Simulation summary

a search for other structures (r2SCAN, from learned potentials' guesses) run on TiTaC2 in P4/mmm, no. 123 finished: energy above this phase of the most stable alternative polymorph from a structure search = -2 meV per atom
a search for other structures (r2SCAN, from learned potentials' guesses) run on Gd2ZrO5 in Cmcm finished: energy above this phase of the most stable alternative polymorph from a structure search = -39 meV per atom
a search for other structures (r2SCAN, from learned potentials' guesses) run on Sr2Zn3 in Cmcm finished: energy above this phase of the most stable alternative polymorph from a structure search = -15 meV per atom